Simulation summary

## In5GaAs2Sb4 (Pm)
PBEsol results
enthalpy of formation: -0.01 eV atom⁻¹

## MgPt5Al4 (P4/mmm)
PBEsol results
average volume per atom: 14.6 Å3/atom